First-principles data

formula  symmetry  method  result
CsAgF3  I4/mcm  r²SCAN  largest spin moment within a sphere 0.42 μB
CuMoO4  P-1  r²SCAN+U  largest spin moment within a sphere 0.72 μB
CoRhAl2  P4/mmm  r²SCAN  largest spin moment within a sphere 1.01 μB
Sr3AgFe2O8  Pmm2  r²SCAN+U  largest spin moment within a sphere 3.56 μB; mean spin splitting in the top 1 eV of filled states 0.009 eV; mean spin splitting in the bottom 1 eV of empty states 0.005 eV; best other order less best altermagnet 19 meV per magnetic atom
PbCdNiF6  P-31c  r²SCAN+U  largest spin moment within a sphere 1.75 μB
V2O3F3  P1  r²SCAN+U  largest spin moment within a sphere 0.75 μB
Tl3PbPu2Te6  C2/m  r²SCAN+rVV10  largest spin moment within a sphere 4.80 μB
NbS2  Cmcm  r²SCAN+rVV10  largest spin moment within a sphere 0.43 μB
CsVP2S7  C2  r²SCAN  largest spin moment within a sphere 1.70 μB
Ba3ZnRu2O9  P63/mmc  r²SCAN  largest spin moment within a sphere 1.41 μB; best other order less best altermagnet -21 meV per magnetic atom
FrRb2PtO4  Immm  r²SCAN  largest spin moment within a sphere 0.85 μB
ScCo  Cmcm  r²SCAN  largest spin moment within a sphere 1.33 μB
CsGdBeS3  Cmcm  r²SCAN+rVV10  largest spin moment within a sphere 6.95 μB; best other order less best altermagnet -1.3 meV per magnetic atom
Ag2NiCr2Se6  C2/m  r²SCAN  largest spin moment within a sphere 2.91 μB
Cs2WCl4F2  C2/m  r²SCAN+U+rVV10  largest spin moment within a sphere 0.87 μB
Ba2CoSbO6  I4/mmm  r²SCAN+U  largest spin moment within a sphere 2.94 μB
MnNi4Ge  C2/m  r²SCAN  largest spin moment within a sphere 3.45 μB
Cu2CoB2O6  P2_1/c  r²SCAN+U  largest spin moment within a sphere 2.63 μB; best other order less best altermagnet -2.8 meV per magnetic atom
VRhPd  Cmcm  r²SCAN  largest spin moment within a sphere 0.82 μB
YbMn2SbO6  P2_1/c  r²SCAN+U  largest spin moment within a sphere 4.16 μB; mean spin splitting in the top 1 eV of filled states 0.026 eV; mean spin splitting in the bottom 1 eV of empty states 0.004 eV; best other order less best altermagnet 1.1 meV per magnetic atom
K2Cu3US5  Cmcm  r²SCAN  largest spin moment within a sphere 1.53 μB; best other order less best altermagnet -1.6 meV per magnetic atom
Co8Ge2B3  Pmmn  r²SCAN  largest spin moment within a sphere 1.66 μB; best other order less best altermagnet -17 meV per magnetic atom
V8Sn  I4/mmm  r²SCAN  largest spin moment within a sphere 0.46 μB
CaLa3  R-3m  r²SCAN  largest spin moment within a sphere 0.16 μB
Co3GaAl2  P4/mmm  r²SCAN  largest spin moment within a sphere 0.70 μB
CoS  P6_3/m  r²SCAN  largest spin moment within a sphere 1.46 μB
Na2CoTeO6  Cc  r²SCAN+U  largest spin moment within a sphere 0.96 μB; best other order less best altermagnet -0.4 meV per magnetic atom
TlOsOCl4  C2/m  r²SCAN+rVV10  largest spin moment within a sphere 0.81 μB
CaMnRh  P4/nmm  r²SCAN  largest spin moment within a sphere 3.90 μB
Mo2Cr3B4  P2_1/c  r²SCAN  largest spin moment within a sphere 0.81 μB; best other order less best altermagnet -1.8 meV per magnetic atom
CsGd3CCl6  C2/m  r²SCAN+rVV10  largest spin moment within a sphere 7.00 μB
CoPt3Cu2  Cmmm  r²SCAN  largest spin moment within a sphere 2.24 μB